Computed values

[LAK on r2SCAN geometries] amorphous In-Ga-O with In:Ga = 1:2, Ga atom (bonded to 4 O; 3.86 Å from the defect) at interstitial H (charge -1; as a hydroxyl; nearest metals Ga at 2.5 Å, In at 2.7 Å, Ga at 2.8 Å, Ga at 3.0 Å and In at 3.1 Å) (remark: such values missed their lab check; a learned potential made the glass; metals trap two of the electrons, and in HSE06 such forms are almost never as stable as charge +1): ⁷¹Ga NMR quadrupolar coupling parameter C_Q = 23.4 MHz
[r²SCAN] amorphous Ga-Zn-O with Ga:Zn = 5:1, Ga atom (bonded to 5 O; 2.52 Å from the defect) at interstitial H (charge -1; as a hydroxyl; nearest metals Ga at 2.2 Å, Zn at 2.5 Å, Ga at 2.5 Å, Ga at 2.7 Å and Ga at 3.1 Å) (remark: such values missed their lab check; a learned potential made the glass; metals trap two of the electrons; includes a lasting rearrangement of the glass): ⁷¹Ga NMR quadrupolar coupling parameter C_Q = -22.4 MHz, quadrupole asymmetry parameter η = 0.27
[HSE06 on r2SCAN geometries] amorphous indium gallium zinc oxide with an atomic ratio of In:Ga:Zn = 1:4:1, Ga atom (bonded to 4 O at 1.81 to 1.87 Å), defect-free, quenched sample 3 (remark: such values missed their lab check; a learned potential made the glass; the sign means little, as η is near 1): ⁷¹Ga NMR quadrupolar coupling parameter C_Q = -11.5 MHz
[HSE06 on r2SCAN geometries] amorphous In-Ga oxide (In:Ga = 1:5), Ga atom (bonded to 5 O; 3.06 Å from the defect) at an O vacancy holding one H (charge +1; as H on metal; the missing O was bonded to 1 In and 2 Ga; nearest metals Ga at 2.0 Å, In at 2.1 Å, Ga at 3.0 Å, Ga at 3.1 Å and Ga at 3.6 Å) (remark: such values missed their lab check; a learned potential made the glass): ⁷¹Ga NMR quadrupolar coupling parameter C_Q = -23.3 MHz
[HSE06 on r2SCAN geometries] amorphous Ga-Zn-O with Ga:Zn = 1:1, Ga atom (bonded to 4 O; 3.49 Å from the defect) at an O vacancy (charge +2; the missing O was bonded to 2 Ga and 1 Zn; nearest metals Ga at 2.7 Å, Ga at 3.2 Å, Ga at 3.3 Å, Zn at 3.4 Å and Ga at 3.5 Å) (remark: such values missed their lab check; a learned potential made the glass; includes a lasting rearrangement of the glass): ⁷¹Ga NMR quadrupolar coupling parameter C_Q = 12.9 MHz
[r²SCAN] amorphous Ga₂O₃, Ga atom (bonded to 4 O; 2.40 Å from the defect) at interstitial H (charge -1; as a hydroxyl; nearest metals Ga at 2.4 Å, Ga at 2.4 Å, Ga at 2.9 Å, Ga at 3.3 Å and Ga at 3.4 Å) (remark: such values missed their lab check; a learned potential made the glass; metals trap two of the electrons; includes a lasting rearrangement of the glass): ⁷¹Ga NMR quadrupolar coupling parameter C_Q = 21.2 MHz, quadrupole asymmetry parameter η = 0.59
[HSE06 on r2SCAN geometries] amorphous indium gallium zinc oxide with an atomic ratio of In:Ga:Zn = 2:3:1, Ga atom (bonded to 4 O at 1.81 to 1.89 Å), defect-free, quenched sample 3 (remark: such values missed their lab check; a learned potential made the glass): ⁷¹Ga NMR quadrupolar coupling parameter C_Q = -17.0 MHz
[LAK on r2SCAN geometries] amorphous In-Ga oxide (In:Ga = 2:1), Ga atom (bonded to 5 O; 3.74 Å from the defect) at interstitial H (charge +1; as a hydroxyl; nearest metals In at 2.5 Å, In at 2.5 Å, In at 2.8 Å, In at 3.0 Å and In at 3.1 Å) (remark: such values missed their lab check; a learned potential made the glass): ⁷¹Ga NMR quadrupolar coupling parameter C_Q = 7.9 MHz
[LAK on r2SCAN geometries] amorphous Ga-Zn oxide (Ga:Zn = 2:1), Ga atom (neighbours O at 1.83, 1.87 and 1.91 Å; H at 1.65 Å; nearest metal Zn at 2.89 Å; 1.65 Å from the defect) at an O vacancy holding one H (charge -1; as H on metal; the missing O was bonded to 2 Ga and 1 Zn; nearest metals Ga at 1.4 Å, Zn at 1.8 Å, Ga at 2.2 Å, Ga at 3.1 Å and Ga at 3.2 Å) (remark: such values missed their lab check; a learned potential made the glass; metals trap two of the electrons): ⁷¹Ga NMR quadrupolar coupling parameter C_Q = 26.0 MHz, quadrupole asymmetry parameter η = 0.58
[HSE06 on r2SCAN geometries] amorphous indium gallium zinc oxide with an atomic ratio of In:Ga:Zn = 1:3:2, Ga atom (bonded to 4 O; 3.10 Å from the defect) at interstitial H (charge -1; as H on metal; nearest metals Ga at 1.8 Å, In at 1.9 Å, Ga at 3.1 Å, Ga at 3.3 Å and Ga at 3.3 Å) (remark: such values missed their lab check; a learned potential made the glass; usually not the lowest form at this charge; includes a lasting rearrangement of the glass): ⁷¹Ga NMR quadrupolar coupling parameter C_Q = -24.4 MHz
[r²SCAN] amorphous In-Ga-O with In:Ga = 3:1, Ga atom (bonded to 5 O; 2.40 Å from the defect) at interstitial H (charge +1; as a hydroxyl; nearest metals Ga at 2.4 Å, In at 2.6 Å, In at 2.7 Å, In at 2.9 Å and In at 3.1 Å) (remark: such values missed their lab check; a learned potential made the glass): ⁷¹Ga NMR quadrupolar coupling parameter C_Q = 14.6 MHz, quadrupole asymmetry parameter η = 0.41
[LAK on r2SCAN geometries] amorphous indium gallium zinc oxide with an atomic ratio of In:Ga:Zn = 3:1:1, Ga atom (bonded to 4 O; 2.87 Å from the defect) at interstitial H (charge -1; as H on metal; nearest metals In at 1.7 Å, Ga at 2.4 Å, Ga at 2.9 Å, In at 2.9 Å and In at 3.2 Å) (remark: such values missed their lab check; a learned potential made the glass; usually not the lowest form at this charge): ⁷¹Ga NMR quadrupolar coupling parameter C_Q = -12.0 MHz